{"formula": "α-Al2O3", "sg": "R-3c", "case": "Cl on O's site next to a vacancy of Al, charge -1, spin 1/2, about C1 symmetry, nucleus: O with 4 Al at 1.85 to 2.08 Å, 2.31 Å from the atom with the most spin", "xc": "r2SCAN on HSE06 geometries", "remark": "in a test radical the isotropic part was over 25% off the all-electron value", "a_iso(¹⁷O) [MHz]": -31.8, "anisotropic ¹⁷O hyperfine coupling constant b (A∥ = a + 2b) [MHz]": -20.6}
{"formula": "reaction Mo(CH2CHCH2)Cp(CO)2* → Mo(CH2CHCH2)Cp(CO)* + CO* on Mo(321)", "xc": "harmonic transition-state theory on optB88-vdW//rev-vdW-DF2", "remark": "the same calculation in rev-vdW-DF2 missed its lab check on barriers; the barrier may be far too high, as the path may not begin at the reactant's lowest pose", "log10 of the forward rate constant in s⁻¹ at 200 °C": -1.4, "log10 of the forward rate constant in s⁻¹ at 300 °C": 1.3, "log10 of the forward rate constant in s⁻¹ at 400 °C": 3.2, "log10 of the backward rate constant in site⁻¹ s⁻¹ at 300 °C and unit coverages": -6.9, "log10 of the reactive sticking coefficient at 300 °C": 0.0}
{"formula": "C₂H₄* on Zn-precovered Ir(111), 9.7 Zn nm⁻²", "case": "slab area 1.03 × 10⁻¹⁴ cm² per cell", "xc": "rev-vdW-DF2", "minimum adsorbate–surface C–Ir distance [Å]": 2.15, "intra-adsorbate C–H bond length [Å]": 1.10, "r(C–C) within the adsorbate [Å]": 1.50}
{"formula": "isolated Ir_ad on W(110) (biaxial tension, ε = 1.5%)", "xc": "RPBE", "remark": "not checked against measurements", "Ed (hopping, easiest direction) [eV]": 0.802}
{"formula": "TiI3 adsorbed on N/Ti-terminated TiN(100)", "xc": "r2SCAN+rVV10//rev-vdW-DF2", "remark": "the same calculation in rev-vdW-DF2 missed its lab check", "adsorption energy ΔE_ads (exothermic negative) [eV]": -3.85, "E_f [reference phases: Ti(s), HI(g), H₂(g)] [eV]": -6.68}
{"formula": "CH₃CH₂C(O)CCHCHCH(ads) on Co(0001)", "xc": "RPBE//rev-vdW-DF2", "remark": "the same calculation in rev-vdW-DF2 missed its lab check", "formation energy w.r.t. CH₄(g) + H₂O(g) + H₂(g) [eV]": 9.39}
{"formula": "beta-Si₃N₄", "case": "V_N-Si_N pair, q = +2, sites: N (3 Si at 1.73–1.74 Å) and N (3 Si at 1.73 Å)", "xc": "r2SCAN", "remark": "leaves out electrons in basins with no nucleus", "QTAIM charge of a single Si atom 3.7 Å away from the defect centre [e]": 3.05, "QTAIM charge of a single N atom 3.8 Å away from the defect centre [e]": -2.31, "QTAIM charge of a single N atom 4.1 Å away from the defect centre [e]": -2.31, "QTAIM charge of a single N atom 5.6 Å away from the defect centre [e]": -2.34}
{"formula": "isolated neutral N–Ar atom pair", "case": "positive sign corresponds to δ+ on Ar, lowest electronic state obtained", "xc": "scalar-relativistic r2SCAN", "μ(R = 2.4 Å) [D]": 0.38, "μ(R = 2.6 Å) [D]": 0.22, "μ(R = 2.8 Å) [D]": 0.12, "μ(R = 3 Å) [D]": 0.07}
{"formula": "TiN(001)/a-HfO₂/TiN(001) stack with 5.2 extra O atoms per nm²", "case": "O atom (bonded to 1 Al at 1.90 Å, 1 Ti at 1.92 Å and 1 Hf at 2.09 Å; bonded to the added Al; 1.5 Å into the amorphous HfO2 from the electrode's outer plane) at Al on N's site (0.7 Å outside the electrode's outer plane) in a stack", "xc": "PBEsol ΔSCF on r2SCAN geometries", "remark": "atoms' shifts narrowly missed their lab check; one small model of the interface; the stack has a lower, rebuilt form; includes a wider rearrangement of the stack; atoms move off their sites", "XPS binding-energy shift of O 1s from the same atom's defect-free value [eV]": 0.48, "initial-state contribution to the O 1s core-level shift relative to the same atom without the defect [eV]": 0.24, "final-state term of ΔEB(O 1s) relative to the same atom in the defect-free model [eV]": 0.24}
{"formula": "the reaction H2O* + O* → 2 OH* on Si-terminated hexagonal MoSi2(10-11)", "xc": "harmonic transition-state theory on optB88-vdW//rev-vdW-DF2", "remark": "the same calculation in rev-vdW-DF2 missed its lab check on barriers", "log10 of the forward rate constant in site⁻¹ s⁻¹ at 200 °C and unit coverages": 12.7, "log10 of the forward rate constant in site⁻¹ s⁻¹ at 300 °C and unit coverages": 12.6, "log10 of the forward rate constant in site⁻¹ s⁻¹ at 400 °C and unit coverages": 12.5, "log10 of the backward rate constant in site⁻¹ s⁻¹ at 300 °C and unit coverages": 5.0}
{"formula": "low-density a-InGaZnO₄ model with ρ = 5.53 g·cm⁻³", "case": "In atom (neighbours O at 2.09, 2.09, 2.12, 2.13 and 2.30 Å; nearest metal Zn at 3.06 Å; 4.6 Å from the defect) at an O vacancy (charge +1; the missing O was bonded to 2 In, 1 Ga and 1 Zn; nearest metals Zn at 1.7 Å, Ga at 1.9 Å, In at 2.3 Å, In at 2.7 Å and Zn at 3.8 Å)", "xc": "LAK on r2SCAN geometries", "remark": "not checked against measurements; a learned potential made the glass; the isotropic part lacks core polarization; this form is never the stable one in HSE06", "isotropic hyperfine parameter a for In-115 [MHz]": 51.3, "weakest principal hyperfine coupling to the indium-115 nucleus [MHz]": 50.1, "¹¹⁵In A-tensor principal value (middle by absolute value) [MHz]": 50.5, "largest-magnitude eigenvalue of the In-115 hyperfine matrix [MHz]": 53.5}
{"formula": "clean Si(001)-(2×1)", "case": "reaction NH3(g) → NH2* + H* (dissociative adsorption) at neighbouring atoms of two dimers in one row (bare Ge and bare Ge), slab model with a 2.36 nm² lateral cell", "xc": "RPBE//r2SCAN+rVV10", "remark": "r2SCAN+rVV10 missed its lab check on barriers; a state with two lone dangling bonds may have a lower, spin-polarized form; the adsorbed state is at another site", "Ea (relative to the adsorbed state) [eV]": 1.65}